First-principles data

PBE0-D3(BJ)//ωB97X-D3(BJ) gives the gas-phase dissociative ionization e⁻ + Hnacnac → CH3NC(CH3)CHC(CH3)NH⁺ (rearranged) + CH3 + 2 e⁻ (parent molecule: N,N'-dimethyl-2,4-pentanediimine (enamine)) a thermodynamic energy threshold E_thr at 0 K of 7.70 eV.
r²SCAN+rVV10 predicts that the reaction HBr(g) → HBr(surface, split or whole) on originally bare (10-10) face of wurtzite-type ZnO after uptake of 4.5 HBr molecules per square nanometer (1.34 nm² surface cell) (remark: not checked against measurements) has a mean differential reaction energy over the range from zero to this coverage of -2.48 eV and an average reaction energy from 3.0 per nm² to this coverage of -2.34 eV.
r²SCAN ΔSCF on r²SCAN+rVV10 geometries predicts that a B atom (in BCl2; bonded to 2 Cl, and to C of the surface) of reacted BCl3 (split into CH3BCl2 (with CH3 from the slab, with no bond to the surface) and Cl (on Si)) on non-crystalline SiO2 carrying 4.1 Si-CH3 terminations per nm² of surface (surface concentration Γ = 0.69 nm⁻²) (remark: its lab check passed, but had no case like this; one small patch, and a learned potential made the glass; other products may be lower) has a B 1s binding energy (referenced to the vacuum level of the adsorbate-free surface, calibrated to one measured line) of 197.68 eV.
LAK ΔSCF on r²SCAN geometries predicts that an In atom (with a share of the trapped electrons; neighbours O at 2.11, 2.14, 2.21, 2.24 and 2.34 Å; nearest metal In at 3.03 Å; 4.46 Å from the defect) at interstitial H (charge -1; as a hydroxyl; nearest metals Ga at 2.4 Å, In at 2.8 Å, In at 2.8 Å, Ga at 2.9 Å and Zn at 2.9 Å) in low-density a-InGaZnO4 model with ρ = 5.53 g·cm⁻³ (remark: not checked against measurements; a learned potential made the glass; it may ionize in a larger cell; metals trap two of the electrons, and in HSE06 such forms are almost never as stable as charge +1; includes a lasting rearrangement of the glass; without the cell's charged background, about 0.2 eV higher per unit of positive charge) has an In 3d binding energy relative to the average for indium in the defect-free film of -0.18 eV.
B2GP-PLYP-D3(BJ)//ωB97X-D3(BJ) predicts that the gas-phase ion-pair formation e⁻ + CuF(dmap) → CuF⁻ + dmap⁺ (rearranged) + e⁻ (dmap: 1-dimethylamino-2-propoxo) (remark: not checked against measurements) has a thermodynamic energy threshold E_thr at 0 K of 6.47 eV.
optB86b-vdW predicts that a parallel bilayer of SnS2 on H-MoTe2 in AbA BcA stacking (stacking sequence read from the bottom up, capital letters denote anions, lattice-matched by strain) (remark: not checked against measurements; sensitive to the choice of valence shells) has an interlayer separation measured between the facing planes of atoms of 3.119 Å.
scalar-relativistic r²SCAN predicts that an isolated pair of neutral Y and Ag atoms (lowest electronic state found) has an energy of the next electron configuration found above the lowest at 0.7 Å separation of 0.50 eV, an energy of the next electron configuration found above the lowest at 1 Å separation of 0.96 eV, an energy of the next electron configuration found above the lowest at 1.1 Å separation of 0.78 eV, an energy of the next electron configuration found above the lowest at 1.2 Å separation of 0.55 eV, an energy of the next electron configuration found above the lowest at 1.3 Å separation of 0.32 eV and an energy of the next electron configuration found above the lowest at 1.4 Å separation of 0.13 eV.
r²SCAN gives an In atom (bonded to 5 O; 3.04 Å from the defect) at interstitial H (charge +1; as a hydroxyl; nearest metals Ga at 2.5 Å, Zn at 2.6 Å, In at 2.8 Å, In at 2.8 Å and In at 3.0 Å) in amorphous In-Ga-Zn-O (In:Ga:Zn = 2:2:1) (remark: such values missed their lab check, which had only other elements; a learned potential made the glass; the sign means little, as η is near 1) a ¹¹⁵In nuclear quadrupole coupling constant (C_Q) of -111 MHz and an EFG asymmetry parameter η of 0.95.
rev-vdW-DF2//r²SCAN+rVV10 gives the reaction HfCp(NMe2)3 → Hf(C5H5)(NMe2)2* + NMe2* (HfCp(NMe2)3 = (cyclopentadienyl)tris(dimethylamido)hafnium) at a full inhibitor layer of CF3COOH (bound by CF3COOH → C2O2F3* + ½ H2; 6.1 per nm²), less one molecule per cell, on bare Cu(111) (1.48 nm² cell) (remark: not checked against measurements; a surface atom is drawn up, over an unknown barrier; the inhibitors move aside, over an unknown barrier) a final-state energy with products adsorbed, relative to reactants at infinite separation of -0.04 eV.
r²SCAN + T-matrix and Boltzmann transport gives As_O in wurtzite BeO in P63mc, #186 (q = -1, defect density 1×10²⁰ cm⁻³, RTA at 300 K, without phonon-carrier scattering) (remark: this method missed its lab check on dopants that give free carriers; the defect's scattering is probably a little low; the change in the bonds probably reaches beyond the atoms calculated) a cut-off frequency below which phonon modes account for 50% of the lattice heat conduction of 9.5 THz and a Λ_ph at 50% cumulative κ_ph of 33 nm.
harmonic transition-state theory on r²SCAN+rVV10//rev-vdW-DF2 gives the reaction SiClCH3* → SiCH3* + Cl* on Si-terminated tetragonal WSi2(112) (remark: the same calculation in rev-vdW-DF2 missed its lab check on barriers) a log10(k_f/s⁻¹) at 200 °C of 8.5, a log10(k_f/s⁻¹) at 300 °C of 9.2, a log10(k_f/s⁻¹) at 400 °C of 9.7 and a log10 k_b (s⁻¹ per site, unit coverages) at 300 °C of 6.1.
HSE06 on r²SCAN geometries predicts that a Zn atom (neighbours O at 1.95, 1.96, 2.00 and 2.14 Å; H at 1.67 Å; nearest metal Zn at 2.82 Å; 1.67 Å from the defect) at interstitial H (charge 0; as H on metal; nearest metals Zn at 1.7 Å, In at 2.2 Å, Zn at 2.4 Å, Zn at 2.6 Å and Zn at 3.2 Å) in amorphous In-Ga-Zn-O (In:Ga:Zn = 1:1:2) (remark: a learned potential made the glass; the structure isn't a minimum in HSE06; the isotropic part lacks core polarization; this form is never the stable one in HSE06) has an a_iso(⁶⁷Zn) of -47.0 MHz, a zinc-67 principal hyperfine parameter A of smallest magnitude of -29.4 MHz, an intermediate-magnitude principal value of the ⁶⁷Zn hyperfine tensor of -42.9 MHz and a principal ⁶⁷Zn HFCC (largest in magnitude) of -68.7 MHz.
ωB97M-V/SMD//B3LYP-D4 gives the transition state in the aqueous cleavage of the Si-Si bond of SiH3-SiH3 (a cluster model of silicon) by acid hydrolysis with H3O⁺ (3 further explicit waters, etchant at 1 mol/L, direct path with no adduct; at this point: Si-O forms, Si-Si breaks and 2 H transfers) a Wiberg bond index of the Si–Si bond to the leaving group of 0.35, an IAO-derived charge of the silicon center of 0.83 e, a q_IAO(leaving Si) of 0.07 e and a Wiberg bond order of the Si–O bond being formed of 0.46.
r²SCAN gives tetragonal PdTeI in P42/mmc, #131 (crystal structure from r2SCAN) (remark: without dispersion, so weakly bound layers or chains may lie too far apart) a product of bulk resistivity and electron mean free path for current along a, with constant mean free path of 198 ×10⁻¹⁶ Ω m², a ρ₀λ product along c (constant mean free path approximation) of 10.2 ×10⁻¹⁶ Ω m² and a ρλ product (constant mean free path, from the direction-averaged conductivity) of 27.6 ×10⁻¹⁶ Ω m².
PBEsol on r²SCAN geometries predicts that Na_i diffusion in orthorhombic NiSi in Pnma, #62 (lattice parameters b < a < c) (remark: not checked against measurements) has a migration barrier E_m (∥ [010]) of 1.84 eV, an E_m (3D) of 2.01 eV, a formation energy of the highest transition state for Na migration, referenced to bulk Na of 6.05 eV, an energy of the true interstitial relative to the lowest-energy configuration, in which it occupies a host site of 0.58 eV and a direct interstitial hopping barrier (no intermediate substitutional configuration) of 1.85 eV.
LDA gives monoclinic (P21/c) HfO2 with Tm on 12.5% of the cation sites and compensating vacancies on 3.12% of the O sites (stress-free, one quasi-random Hf28Tm4O62 cell) (remark: not checked against measurements) an average high-frequency dielectric constant ε_∞ of 4.84.
a mean-field microkinetic model on optB88-vdW//rev-vdW-DF2 (worse than guessing on published processes) gives ruthenium thermal ALD on the Ru(0001) surface by alternating Ru(CHD)(CO)3 and NH3 pulses (doses: 10 Pa for 2 s then 100 Pa for 10 s, with 5 s purges, chd: 1,3-cyclohexadiene) (remark: this model missed its lab check; the model has no sink for the precursor's carbon, so any that stays limits growth; unlimited, CVD-like growth from an endless supply of gas, with solid C favoured) a net Ru deposition per ALD cycle at 100 °C of 2.5 atoms/nm², a net Ru deposition per ALD cycle at 200 °C of 1900 atoms/nm², a net Ru deposition per ALD cycle at 300 °C of 78000 atoms/nm² and a net Ru deposition per ALD cycle at 400 °C of 120000 atoms/nm².
r²SCAN+rVV10 gives the etch step (*C)3SiH + HF(g) + H2O(g) → (*C)3SiF + H2(g) + H2O(g) (HF replacing H, with H2O as the proton's relay) on 4H-SiC(0001) with a monolayer of H (one on each outermost Si atom) (0.98 nm² surface cell) (remark: on the hexagonally stacked one of this polytype's two terraces; charges from the smooth valence density) a net atomic charge of the reacting Si in the TS from Bader analysis of 2.81 e, a net atomic charge of the reacting F in the TS from Bader analysis of -0.84 e and a net atomic charge of the reacting O in the TS from Bader analysis of -1.26 e.
HSE06 gives the (O_i–N_i) defect complex in diamond cubic Si in Fd-3m, #227 (charge 0, spin 1/2, about Cs symmetry, nucleus: Si with 4 Si at 2.34 to 2.36 Å, 3.78 Å from the atom with the most spin, mean of 2 alike) (remark: this charge is never the stable one; the isotropic part lacks core polarization) a ²⁹Si HFC A_xx (principal value of smallest magnitude) of -22.4 MHz, a middle principal silicon-29 HFC value by magnitude of -23.1 MHz and a silicon-29 hyperfine interaction along the principal axis of strongest coupling of -33.1 MHz.
B2GP-PLYP-D3(BJ)//ωB97X-D3(BJ) predicts that the gas-phase dissociative electron attachment e⁻ + SiMe3(StBu) → SiMe3 + StBu⁻ (remark: not checked against measurements) has a thermodynamic energy threshold E_thr at 0 K of 1.84 eV.
HSE06 predicts that tetragonal Hf3Si2 in P4/mbm, #127 (crystal structure from r2SCAN) has a ballistic conductance per unit area across the (001) plane of 0.561 ×10¹⁵ S/m², a ballistic conductance per unit area across the (100) plane of 0.422 ×10¹⁵ S/m², a ballistic conductance per unit area across the (110) plane of 0.405 ×10¹⁵ S/m², a ballistic conductance per unit area across the (101) plane of 0.527 ×10¹⁵ S/m² and a ballistic conductance per unit area across the (111) plane of 0.513 ×10¹⁵ S/m².
PBE0-D3(BJ) on r²SCAN+rVV10 geometries gives one HCl molecule in amorphous sp²-bonded BN (at one cell's lowest site, centred 2.63 Å from the nearest atom of the undisturbed glass, closest contact H to N 1.47 Å) (remark: not checked against measurements; the glass is a bond-switching model; for the intact gas, which may also react with the glass) a binding energy of the dissolved species in the host (free gas as zero, negative if bound) of -0.04 eV.
r²SCAN gives N_i in rutile GeO2 (at the global minimum of its migration energy profile) (remark: not checked against measurements) a lowest principal value of the elastic dipole tensor for q = +1, E_F = E_VBM (positive = expansive) of 3.5 eV, a second-largest principal value of the elastic dipole tensor P_ij at q = +1 with the Fermi level at the valence band edge (positive sign for expansion) of 20.9 eV and a largest elastic dipole eigenvalue at charge +1, Fermi energy at the valence-band maximum (positive if the lattice expands) of 34.1 eV.
rev-vdW-DF2 gives HCl/Co(0001) (remark: this method missed its lab check on binding energies) a ΔG_ads (harmonic approximation, 200 °C, 10 Pa) of 0.70 eV, a ΔG_ads (harmonic approximation, 300 °C, 10 Pa) of 0.89 eV and a ΔG_ads (harmonic approximation, 400 °C, 10 Pa) of 1.07 eV.
HSE06 on r²SCAN geometries gives an O atom (neighbours In at 2.10 Å (which has 5 O), In at 2.12 Å (5 O), In at 2.20 Å (5 O); 5.63 Å from the defect) at an O vacancy holding one H (charge 0; as H on metal; the missing O was bonded to 2 In, 1 Ga and 1 Zn; nearest metals Zn at 2.0 Å, In at 2.3 Å, In at 2.3 Å, Ga at 2.3 Å and Ga at 3.3 Å) in amorphous In-Ga-Zn-O (In:Ga:Zn = 4:1:1) (remark: not checked against measurements; a learned potential made the glass; it may ionize in a larger cell; this form is never the stable one in HSE06) an isotropic ¹⁷O hyperfine constant a_iso of -67.6 MHz, a principal ¹⁷O hyperfine coupling constant of smallest magnitude of -58.6 MHz, a ¹⁷O hyperfine principal value (intermediate in magnitude) of -59.0 MHz and a ¹⁷O hyperfine tensor eigenvalue of greatest magnitude of -85.2 MHz.
r²SCAN-D4/SMD//B3LYP-D4 gives Si-N bond breaking by H2O (aqueous, Si3N4 cluster model Si(NH2)2F-N(SiH3)2) (associative reaction in pure water with 3 more waters included explicitly) (remark: this method missed its lab check; probably overstates the barrier, as another protonated group would leave first; ωB97M-V's Si-N barriers are far below those from measured etch rates) an overall free-energy barrier ΔG‡ (25 °C, largest climb from the reactants or any earlier minimum) of 63.9 kJ mol⁻¹ and a log10(k_Eyring/s⁻¹) per bond at 25 °C in pure water of 1.6.
B3LYP-D4/C-PCM gives the aqueous oxidation of the Si-H bond of Si-H on the dimer of a nine-atom cage cut from Si(100) and capped with H (a cluster model of silicon) by peracetic acid (microsolvated by 3 additional waters, 1 mol/L etchant, concerted oxidation) (remark: this method missed its lab check; B3LYP-D4 and ωB97M-V disagree, so the saddle may be misplaced) a Gibbs free energy increase at 25 °C between the two points that define the ωB97M-V barrier of 99.2 kJ mol⁻¹.
r²SCAN+rVV10 predicts that one CH4 molecule in hydrogenated amorphous silicon carbide (SiC:H) with 42% H (modelled as Si40C44H60) (at one cell's bottleneck, in a ring of 10 Si and 10 C atoms, centred 1.29 Å from the nearest atom of the undisturbed glass, closest contact H to H 1.69 Å) (remark: not checked against measurements; the glass is a bond-switching model) has a permeation energy barrier ΔE_perm (top of the easiest pathway through the glass, with the free gas as zero) of 2.67 eV, a percolation barrier for diffusion through the glass, measured from the deepest site of 2.55 eV and a zero-point energy correction to the permeation barrier of 0.16 eV.
r²SCAN+rVV10 predicts that WF6 adsorbed on bare RuAl(110) (coverage 1.00 per nm², intact) (remark: partly dissociated, with a bond stretched by over 18%; at best metastable, as a reacted form is lower in r2SCAN+rVV10) has a Bader charge on the adsorbate (net, positive for electron loss) of -2.03 e and a ΔΦ of 0.82 eV.
transition-state theory on HSE06-D3(BJ)//r²SCAN+rVV10 predicts that MoCl5 adsorbed on bare amorphous Al2O3 surface (1.11 nm² supercell) (remark: not checked against measurements; one patch of a glass that a learned potential made; the adsorbed molecule has a nearly broken bond) has an Arrhenius E_des for intact molecular desorption at 250 °C of 2.90 eV, a log10 of the molecular desorption rate constant in s⁻¹ at 150 °C of -16.5, a log10 of the molecular desorption rate constant in s⁻¹ at 250 °C of -9.9, a log10 of the molecular desorption rate constant in s⁻¹ at 350 °C of -5.4 and a log10 of the molecular desorption rate constant in s⁻¹ at 450 °C of -2.2.
transition-state theory on optB88-vdW//r²SCAN+rVV10 gives the reaction OH* + AcOH → OAc* + H2O (AcOH = acetic acid) on amorphous TiO2 with 4.1 OH per 100 Å² of surface (10 Pa gas pressure, 1.46 nm² cell) (remark: r2SCAN+rVV10 missed its lab check on sticking probabilities; one patch of a glass that a learned potential made) a log10 of the site-normalised net rate (s⁻¹) at 150 °C, parallel reactions not considered of 4.5, a log10 of the site-normalised net rate (s⁻¹) at 250 °C, parallel reactions not considered of 4.5, a log10 of the site-normalised net rate (s⁻¹) at 350 °C, parallel reactions not considered of 4.4 and a log10 of the site-normalised net rate (s⁻¹) at 450 °C, parallel reactions not considered of 4.4.
optB88-vdW//r²SCAN+rVV10 predicts that MoO2Cl2 adsorbed on a full inhibitor layer of (dimethylamino)trimethylsilane (bound by SiMe3(NMe2) → SiC3H9* + C2H6N*; 1.3 per nm²), less one molecule per cell, on pristine C54-TiSi2(001) (1.57 nm² supercell) (remark: not checked against measurements; its electronic state is in doubt; the slab has a lower form) has an adsorption energy for molecular (undissociated) adsorption, negative if favorable of -5.15 eV.